First-principles data

Task: estimate the r2SCAN+rVV10 result for the reaction La-O + HF → La-F + H-O of one molecule with one La-O bond in LaAlO<sub>3</sub> glass (at one 2.79 Å bond picked for a low transition state, with the attacked La bonded to 6 O, and the leaving O to 4 La at angles of 87°, 127° and 130° to the bond, in the product) (remark: a learned potential made the glass; other bonds change too; the molecule falls apart with no barrier; the attacked bond doesn't fully break).
Answer: q<sub>Bader</sub>(attacked La) 2.13 e, leaving O Bader charge -1.39 e, q<sub>Bader</sub>(F of the molecule) -0.86 e and AIM charge on the hydrogen atom being transferred 0.66 e

Task: estimate the r2SCAN+rVV10 result for the reaction La-O + HF → La-F + H-O of one molecule with one La-O bond in amorphous La2O3 (at one 2.48 Å bond picked as typical, with the attacked La bonded to 7 O, and the leaving O to 4 La at angles of 93°, 98° and 103° to the bond, before the molecule comes) (remark: a learned potential made the glass).
Answer: q<sub>Bader</sub>(attacked La) 2.07 e and leaving O Bader charge -1.40 e